Calculations on an O atom (bonded to 1 In and 2 Ga; 3.83 Å from the defect) at interstitial H (charge -1; as a hydroxyl; nearest metals Ga at 2.5 Å, In at 2.6 Å, Ga at 2.6 Å, In at 2.8 Å and Ga at 2.9 Å) in amorphous In-Ga-O with In:Ga = 1:2 with HSE06 on r2SCAN geometries (remark: such values missed their lab check; a learned potential made the glass; metals trap two of the electrons, and in HSE06 such forms are almost never as stable as charge +1; includes a lasting rearrangement of the glass) yield a C_Q(¹⁷O) of 5.93 MHz.
Calculations on an O atom (bonded to 2 In and 1 Zn; to 2 In and 2 Zn without the defect; 3.03 Å from the defect) at an O vacancy holding one H (charge +1; as H on metal; the missing O was bonded to 1 In and 3 Zn; nearest metals Zn at 1.9 Å, Zn at 2.0 Å, Zn at 2.2 Å, In at 2.4 Å and Zn at 3.0 Å) in amorphous In-Zn-O with In:Zn = 1:1 with LAK on r2SCAN geometries (remark: such values missed their lab check; a learned potential made the glass) yield a C_Q(¹⁷O) of 3.48 MHz.
Calculations on an O atom (bonded to 3 Ga; 2.72 Å from the defect) at an O vacancy holding one H (charge +1; as H on metal; the missing O was bonded to 2 Ga and 2 Zn; nearest metals Ga at 1.8 Å, Zn at 2.1 Å, Ga at 2.4 Å, Zn at 2.6 Å and Ga at 3.4 Å) in amorphous Ga-Zn-O with Ga:Zn = 2:1 with LAK on r2SCAN geometries (remark: such values missed their lab check; a learned potential made the glass) yield a C_Q(¹⁷O) of 5.42 MHz.
With LAK on r2SCAN geometries, we obtain for an O atom (neighbours Zn at 1.88 Å (which has 4 O), In at 2.07 Å (5 O), In at 2.13 Å (5 O); 2.49 Å from the defect) at interstitial H (charge -1; as H on metal; nearest metals Zn at 1.6 Å, In at 2.1 Å, In at 3.1 Å, In at 3.6 Å and Zn at 3.6 Å) in amorphous In-Zn-O with In:Zn = 2:1 (remark: such values missed their lab check; a learned potential made the glass; usually not the lowest form at this charge) a C_Q(¹⁷O) of 5.00 MHz and a ηQ of 0.45.
With r²SCAN, we obtain for an O atom (bonded to 1 In, 1 Ga and 2 Zn; to 1 Ga and 2 Zn without the defect; 3.61 Å from the defect) at interstitial H (charge -1; as a hydroxyl; nearest metals Ga at 2.3 Å, Ga at 2.5 Å, Zn at 2.8 Å, In at 2.9 Å and In at 3.0 Å) in amorphous InGaZnO4 (remark: such values missed their lab check; a learned potential made the glass; it may ionize in a larger cell; metals trap two of the electrons, and in HSE06 such forms are almost never as stable as charge +1; includes a lasting rearrangement of the glass; the sign means little, as η is near 1) a C_Q(¹⁷O) of 1.95 MHz and a ηQ of 0.92.
Calculations on an O atom (bonded to 3 Ga and 1 Zn at 1.88 to 2.13 Å) in amorphous mixed oxide of indium, gallium and zinc in the atomic proportions 1:3:2 (undefected host, quenched structure no. 4) with HSE06 on r2SCAN geometries (remark: such values missed their lab check; a learned potential made the glass) yield a C_Q(¹⁷O) of 3.66 MHz.
With r²SCAN, we obtain for an O atom (bonded to 2 Ga and 1 Zn; 2.57 Å from the defect) at interstitial H (charge -1; as a hydroxyl; nearest metals Zn at 2.5 Å, In at 2.7 Å, Ga at 2.7 Å, Ga at 2.9 Å and Ga at 3.0 Å) in amorphous mixed oxide of indium, gallium and zinc in the atomic proportions 2:1:2 (remark: such values missed their lab check; a learned potential made the glass; it may ionize in a larger cell; metals trap two of the electrons, and in HSE06 such forms are almost never as stable as charge +1; includes a lasting rearrangement of the glass) a C_Q(¹⁷O) of 4.79 MHz and a ηQ of 0.77.
With HSE06 on r2SCAN geometries, we obtain for an O atom (bonded to 2 In and 1 Ga at 1.86 to 2.15 Å) in amorphous In-Ga-Zn oxide (In:Ga:Zn = 2:1:1) (defect-free, quenched sample 4) (remark: such values missed their lab check; a learned potential made the glass) a C_Q(¹⁷O) of 5.42 MHz.
With LAK on r2SCAN geometries, we obtain for an O atom (bonded to 4 In; 2.37 Å from the defect) at an O vacancy holding one H (charge +1; as H on metal; the missing O was bonded to 2 In and 1 Zn; nearest metals In at 1.8 Å, Zn at 1.9 Å, In at 2.1 Å, In at 3.3 Å and Zn at 3.4 Å) in amorphous mixed oxide of indium, gallium and zinc in the atomic proportions 3:1:1 (remark: such values missed their lab check; a learned potential made the glass; includes a lasting rearrangement of the glass) a C_Q(¹⁷O) of 1.74 MHz.
With LAK on r2SCAN geometries, we obtain for an O atom (bonded to 1 In and 2 Ga; 3.41 Å from the defect) at interstitial H (charge +1; as a hydroxyl; nearest metals Ga at 2.4 Å, In at 2.6 Å, In at 2.7 Å, In at 2.9 Å and In at 3.0 Å) in amorphous mixed oxide of indium, gallium and zinc in the atomic proportions 1:2:1 (remark: such values missed their lab check; a learned potential made the glass; the sign means little, as η is near 1) a C_Q(¹⁷O) of 2.80 MHz.
With HSE06 on r2SCAN geometries, we obtain for an O atom (bonded to 1 In, 1 Ga and 1 Zn; 3.48 Å from the defect) at an O vacancy holding one H (charge +1; as H on metal; the missing O was bonded to 2 In and 2 Zn; nearest metals In at 2.0 Å, Zn at 2.2 Å, In at 2.3 Å, Zn at 2.6 Å and In at 3.4 Å) in amorphous mixed oxide of indium, gallium and zinc in the atomic proportions 4:2:3 (remark: such values missed their lab check; a learned potential made the glass) a C_Q(¹⁷O) of 5.22 MHz.
Calculations on an O atom (bonded to 1 In and 3 Zn; 3.27 Å from the defect) at an O vacancy (charge +2; the missing O was bonded to 3 In; nearest metals In at 2.1 Å, In at 2.3 Å, In at 2.9 Å, Zn at 2.9 Å and Zn at 3.1 Å) in amorphous In-Zn-O with In:Zn = 1:5 with HSE06 on r2SCAN geometries (remark: such values missed their lab check; a learned potential made the glass; includes a lasting rearrangement of the glass) yield a C_Q(¹⁷O) of 1.90 MHz.
With r²SCAN, we obtain for an O atom (bonded to 3 In at 2.07 to 2.13 Å) in amorphous mixed oxide of indium, gallium and zinc in the atomic proportions 4:1:1 (undefected host, quenched structure no. 2) (remark: such values missed their lab check; a learned potential made the glass) a C_Q(¹⁷O) of 3.97 MHz and a ηQ of 0.38.
With HSE06 on r2SCAN geometries, we obtain for an O atom (bonded to 2 In and 1 Ga; 3.92 Å from the defect) at an O vacancy (charge +2; the missing O was bonded to 4 In; nearest metals In at 2.2 Å, In at 2.5 Å, In at 2.6 Å, In at 2.6 Å and In at 3.7 Å) in amorphous In-Ga-Zn oxide (In:Ga:Zn = 10:1:1) (remark: such values missed their lab check; a learned potential made the glass) a C_Q(¹⁷O) of 2.79 MHz.
With LAK on r2SCAN geometries, we obtain for an O atom (bonded to 2 In and 2 Zn at 1.92 to 2.18 Å) in amorphous mixed oxide of indium, gallium and zinc in the atomic proportions 3:1:2 (undefected host, quenched structure no. 5) (remark: such values missed their lab check; a learned potential made the glass) a C_Q(¹⁷O) of -0.74 MHz.
With r2SCAN with semicore states, we obtain for an O atom (bonded to 3 Ga at 1.86 to 1.92 Å) (the 2nd highest in coupling of 3 such) in amorphous Ga-Zn-O with Ga:Zn = 5:1 (undefected host, quenched structure no. 2) (remark: such values missed their lab check; a learned potential made the glass) a C_Q(¹⁷O) of 5.35 MHz.
Calculations on an O atom (bonded to 3 In and 1 Zn at 2.07 to 2.34 Å) in amorphous In-Ga-Zn oxide (In:Ga:Zn = 5:1:3) (defect-free, quenched sample 2) with HSE06 on r2SCAN geometries (remark: such values missed their lab check; a learned potential made the glass) yield a C_Q(¹⁷O) of 4.26 MHz.
Calculations on an O atom (bonded to 1 In and 2 Ga at 1.84 to 2.16 Å) in amorphous mixed oxide of indium, gallium and zinc in the atomic proportions 2:3:1 (undefected host, quenched structure no. 2) with r²SCAN (remark: such values missed their lab check; a learned potential made the glass) yield a C_Q(¹⁷O) of 6.34 MHz and a ηQ of 0.46.
With HSE06 on r2SCAN geometries, we obtain for an O atom (bonded to 1 In, 1 Ga and 1 Zn; 2.82 Å from the defect) at an O vacancy holding one H (charge -1; as H on metal; the missing O was bonded to 2 In, 1 Ga and 1 Zn; nearest metals In at 2.1 Å, Zn at 2.1 Å, Ga at 2.1 Å, In at 2.2 Å and Zn at 3.3 Å) in amorphous mixed oxide of indium, gallium and zinc in the atomic proportions 2:1:3 (remark: such values missed their lab check; a learned potential made the glass; metals trap two of the electrons, and in HSE06 such forms are almost never as stable as charge +1; includes a lasting rearrangement of the glass; the sign means little, as η is near 1) a C_Q(¹⁷O) of -2.84 MHz.
Calculations on an O atom (bonded to 2 In and 1 Ga; 2.15 Å from the defect) at an O vacancy holding two H (charge +2; as one H on metal and a hydroxyl; the missing O was bonded to 1 In and 2 Ga; nearest metals In at 1.8 Å, Ga at 1.8 Å, Ga at 2.7 Å, Ga at 2.9 Å and Ga at 3.5 Å) in amorphous In-Ga-O with In:Ga = 3:1 with r²SCAN (remark: such values missed their lab check; a learned potential made the glass) yield a C_Q(¹⁷O) of 4.50 MHz and a ηQ of 0.09.
With HSE06 on r2SCAN geometries, we obtain for an O atom (bonded to 3 In and 1 Ga; 3.39 Å from the defect) at an O vacancy holding two H (charge 0; as two H on metals; the missing O was bonded to 4 In; nearest metals In at 2.1 Å, In at 2.2 Å, In at 2.6 Å, In at 2.6 Å and In at 3.5 Å) in amorphous In-Ga-O with In:Ga = 2:1 (remark: such values missed their lab check; a learned potential made the glass) a C_Q(¹⁷O) of 3.00 MHz.
With HSE06 on r2SCAN geometries, we obtain for an O atom (bonded to 3 In and 1 Zn at 2.05 to 2.35 Å) in amorphous In-Zn-O with In:Zn = 5:1 (undefected host, quenched structure no. 1) (remark: such values missed their lab check; a learned potential made the glass; the sign means little, as η is near 1) a C_Q(¹⁷O) of 3.70 MHz.
Calculations on an O atom (bonded to 2 In and 1 Zn; 2.86 Å from the defect) at interstitial H (charge -1; as a hydroxyl; nearest metals In at 2.6 Å, Zn at 2.6 Å, In at 2.7 Å, Zn at 2.7 Å and In at 2.8 Å) in amorphous In-Ga-Zn oxide (In:Ga:Zn = 5:1:6) with HSE06 on r2SCAN geometries (remark: such values missed their lab check; a learned potential made the glass; the structure isn't a minimum in HSE06; it may ionize in a larger cell; metals trap two of the electrons, and in HSE06 such forms are almost never as stable as charge +1) yield a C_Q(¹⁷O) of 4.86 MHz.
With r²SCAN, we obtain for an O atom (bonded to 1 In, 2 Ga and 1 Zn; to 1 In and 2 Ga without the defect; 3.32 Å from the defect) at an O vacancy (charge 0; the missing O was bonded to 1 In, 1 Ga and 2 Zn; nearest metals In at 1.5 Å, Zn at 2.2 Å, Zn at 2.3 Å, Ga at 2.7 Å and Zn at 3.5 Å) in amorphous mixed oxide of indium, gallium and zinc in the atomic proportions 1:1:2 (remark: such values missed their lab check; a learned potential made the glass) a C_Q(¹⁷O) of 3.16 MHz and a ηQ of 0.72.
With HSE06 on r2SCAN geometries, we obtain for an O atom (bonded to 4 Zn at 1.95 to 2.09 Å) in amorphous Ga-Zn-O with Ga:Zn = 1:2 (undefected host, quenched structure no. 2) (remark: such values missed their lab check; a learned potential made the glass) a C_Q(¹⁷O) of -1.84 MHz.